First-principles data

adsorbed Mo(C6H6)(CO)3 on Mo(110) with preadsorbed H at 11.4 atoms/nm², 1.75 nm² cell by r2SCAN+rVV10//rev-vdW-DF2 (remark: the same calculation in rev-vdW-DF2 missed its lab check on clean surfaces) → E_ads (negative if bound) -5.09 eV
pyridine adsorbed on hydroxylated α-Al2O3(1-102), with 4.1 terminal OH and 4.1 bridging OH per nm², coverage 0.82 per nm², intact by RPBE-D3//r2SCAN+rVV10 (remark: not checked against measurements) → adsorption energy E_ads (negative = exothermic) -1.39 eV
CH3 adsorbed on Ir(111) precovered with 3.9 CO per nm², 1.03 nm² cell by RPBE//rev-vdW-DF2 (remark: the same calculation in rev-vdW-DF2 missed its lab check on clean surfaces) → E_ads (negative if bound) -1.35 eV, weakening of adsorption relative to the clean surface (positive if weaker) 0.34 eV
SiH2Cl2 adsorbed on GaN(10-10), with one F on each top Ga and one H on each top N, coverage 1.01 per nm², intact by r2SCAN+rVV10 (remark: not checked against measurements; at best metastable, as a reacted form is lower in r2SCAN+rVV10) → adsorption energy E_ads (negative = exothermic) -0.54 eV
trisilylamine adsorbed on amorphous HfO2 with 6.7 F per nm², coverage 0.84 per nm², intact by rev-vdW-DF2//r2SCAN+rVV10 (remark: not checked against measurements; one small patch, and a learned potential made the glass; the surface is metastable, as it has a lower form) → adsorption energy E_ads (negative = exothermic) -0.87 eV
Si3H8 on the Si-terminated (111) surface of CoSi2 precovered with 9.0 Cl/nm², 1.12 nm² cell by r2SCAN+rVV10//rev-vdW-DF2 (remark: the same calculation in rev-vdW-DF2 missed its lab check on clean surfaces; the surface itself rearranges; may include a further rebuilding of the surface) → E_ads (negative if bound) -0.36 eV, weakening of adsorption relative to the clean surface (positive if weaker) 0.13 eV
atomic Cl adsorbed on Ru/Si-terminated CsCl-type RuSi(110) precovered with 3.1 PF3 per nm², 0.97 nm² cell by r2SCAN+rVV10//rev-vdW-DF2 (remark: the same calculation in rev-vdW-DF2 missed its lab check on clean surfaces) → E_ads (negative if bound) -3.12 eV, weakening of adsorption relative to the clean surface (positive if weaker) -0.05 eV
H2 adsorbed on Si-terminated TaSi2(10-12) precovered with 11.8 Si per nm², 1.53 nm² cell by r2SCAN+rVV10//rev-vdW-DF2 (remark: the same calculation in rev-vdW-DF2 missed its lab check on clean surfaces) → E_ads (negative if bound) -0.06 eV, weakening of adsorption relative to the clean surface (positive if weaker) -0.01 eV